First-principles data

- ZrTiN<sub>2</sub>I<sub>2</sub> (space group No. 25): HSE06 theoretical lowest direct bandgap 1.31 eV
- AuScO2 (space group R-3m): HSE06 theoretical lowest direct bandgap 2.95 eV
- cadmium hydroxide (space group No. 43): HSE06 theoretical lowest direct bandgap 3.59 eV
- KBi(SO<sub>4</sub>)<sub>2</sub> (space group No. 147): HSE06 theoretical lowest direct bandgap 5.90 eV, theoretical band gap including spin-orbit coupling 4.65 eV
- SnP2O4F5 (space group P4/nnc): HSE06 theoretical lowest direct bandgap 5.11 eV
- silver bismuth sulfide (space group No. 166): HSE06 theoretical lowest direct bandgap 1.84 eV
- TlPt<sub>2</sub>Se<sub>3</sub> (space group No. 164): HSE06 theoretical lowest direct bandgap 0.86 eV
- Rb<sub>2</sub>Po<sub>2</sub>O<sub>5</sub> (space group No. 46): HSE06 theoretical lowest direct bandgap 3.64 eV
- NbHS<sub>2</sub> (space group No. 194): HSE06 theoretical lowest direct bandgap 2.74 eV
- InTeI (space group No. 59): HSE06 theoretical lowest direct bandgap 0.90 eV
- SiAsCl (space group No. 58): HSE06 theoretical lowest direct bandgap 3.01 eV
- Rb<sub>2</sub>Cd(CO<sub>3</sub>)<sub>2</sub> (space group No. 166): HSE06 theoretical lowest direct bandgap 4.67 eV